LaBiIn2O6 (space group Pmn21), (010) biaxial strain, ε = +1% by PBEsol → longest O bond length in the first coordination shell 2.546 angstrom, ε⊥ (normal to the (010) plane) -1.016 %